{"formula": "monoclinic NiIrGa", "sg": "C2/m", "case": "double counting: fixed, kelvin: 600", "xc": "r²SCAN+DMFT at 600 K with a fixed double counting, paramagnetic", "paramagnet's gap by DMFT [eV]": 0.0, "mass enhancement by DMFT": 1.36}
{"formula": "trigonal Mn2Fe7", "sg": "P-3m1", "case": "double counting: fixed, kelvin: 600", "xc": "r²SCAN+DMFT at 600 K with a fixed double counting, paramagnetic", "paramagnet's gap by DMFT [eV]": 0.0, "paramagnet's largest lasting local moment along one axis by DMFT [μB]": 2.65, "largest instantaneous local moment along one axis by DMFT [μB]": 3.11}
{"formula": "tetragonal MnFe2Co3", "sg": "P4/mmm", "case": "double counting: fixed, kelvin: 600", "xc": "r²SCAN+DMFT at 600 K with a fixed double counting, paramagnetic", "paramagnet's gap by DMFT [eV]": 0.0, "paramagnet's largest lasting local moment along one axis by DMFT [μB]": 3.26, "largest instantaneous local moment along one axis by DMFT [μB]": 3.49}
{"formula": "FeSb2O6", "sg": "P42/mnm", "case": "double counting: following, kelvin: 600", "xc": "PBEsol+DMFT at 600 K, paramagnetic", "paramagnet's gap by DMFT [eV]": 0.3, "paramagnet's largest lasting local moment along one axis by DMFT [μB]": 3.83, "largest instantaneous local moment along one axis by DMFT [μB]": 3.86}
{"formula": "orthorhombic Sc3Mn4Ge4", "sg": "Immm", "case": "double counting: fixed, kelvin: 600", "xc": "r²SCAN+DMFT at 600 K with a fixed double counting, paramagnetic", "paramagnet's gap by DMFT [eV]": 0.0, "paramagnet's largest lasting local moment along one axis by DMFT [μB]": 2.76, "largest instantaneous local moment along one axis by DMFT [μB]": 3.14}
{"formula": "orthorhombic V2MnSi6", "sg": "C222", "case": "j: 0.95, double counting: fixed, kelvin: 600", "xc": "r²SCAN+DMFT at 600 K with J = 0.95 eV and a fixed double counting, paramagnetic", "paramagnet's gap by DMFT [eV]": 0.0, "mass enhancement by DMFT": 1.44, "electronic heat capacity coefficient γ by DMFT, per formula unit [mJ/(mol K²)]": 19.4, "paramagnet's largest lasting local moment along one axis by DMFT [μB]": 0.48, "largest instantaneous local moment along one axis by DMFT [μB]": 1.95}
{"formula": "orthorhombic YFe4Ge2", "sg": "Pnnm", "case": "double counting: fixed, kelvin: 600", "xc": "r²SCAN+DMFT at 600 K with a fixed double counting, paramagnetic", "paramagnet's gap by DMFT [eV]": 0.0}
{"formula": "CuRuO4", "sg": "Pnc2", "case": "double counting: following, kelvin: 600", "xc": "r²SCAN+DMFT at 600 K, paramagnetic", "paramagnet's gap by DMFT [eV]": 0.0}
{"formula": "tetragonal MnCoAl2", "sg": "P4/mmm", "case": "double counting: fixed, kelvin: 600", "xc": "r²SCAN+DMFT at 600 K with a fixed double counting, paramagnetic", "paramagnet's gap by DMFT [eV]": 0.0, "largest instantaneous local moment along one axis by DMFT [μB]": 2.65}
{"formula": "cubic FeNi7", "sg": "Fm-3m", "case": "double counting: fixed, kelvin: 600", "xc": "r²SCAN+DMFT at 600 K with a fixed double counting, paramagnetic", "paramagnet's gap by DMFT [eV]": 0.0, "paramagnet's largest lasting local moment along one axis by DMFT [μB]": 2.59, "largest instantaneous local moment along one axis by DMFT [μB]": 2.82}
{"formula": "ZrMn2", "sg": "P63/mmc", "case": "double counting: fixed, kelvin: 600", "xc": "r²SCAN+DMFT at 600 K with a fixed double counting, paramagnetic", "paramagnet's gap by DMFT [eV]": 0.0, "paramagnet's largest lasting local moment along one axis by DMFT [μB]": 1.38, "largest instantaneous local moment along one axis by DMFT [μB]": 2.52}
{"formula": "triclinic Ni13Pd2", "sg": "P-1", "case": "double counting: fixed, kelvin: 600", "xc": "r²SCAN+DMFT at 600 K with a fixed double counting, paramagnetic", "paramagnet's gap by DMFT [eV]": 0.0, "paramagnet's largest lasting local moment along one axis by DMFT [μB]": 0.34, "largest instantaneous local moment along one axis by DMFT [μB]": 1.03}
{"formula": "trigonal MnCo2", "sg": "P-3m1", "case": "double counting: fixed, kelvin: 600", "xc": "r²SCAN+DMFT at 600 K with a fixed double counting, paramagnetic", "paramagnet's gap by DMFT [eV]": 0.0, "largest instantaneous local moment along one axis by DMFT [μB]": 3.27}
{"formula": "CaMgNi4", "sg": "F-43m", "case": "double counting: fixed, kelvin: 600", "xc": "r²SCAN+DMFT at 600 K with a fixed double counting, paramagnetic", "paramagnet's gap by DMFT [eV]": 0.0, "mass enhancement by DMFT": 1.47, "electronic heat capacity coefficient γ by DMFT, per formula unit [mJ/(mol K²)]": 23.0, "paramagnet's largest lasting local moment along one axis by DMFT [μB]": 0.12, "largest instantaneous local moment along one axis by DMFT [μB]": 0.94}
{"formula": "Nb2Co12P7", "sg": "P-6", "case": "double counting: fixed, kelvin: 600", "xc": "r²SCAN+DMFT at 600 K with a fixed double counting, paramagnetic", "paramagnet's gap by DMFT [eV]": 0.0}
{"formula": "Co13Pt3", "sg": "P-6m2", "case": "double counting: fixed, kelvin: 600", "xc": "r²SCAN+DMFT at 600 K with a fixed double counting, paramagnetic", "paramagnet's gap by DMFT [eV]": 0.0}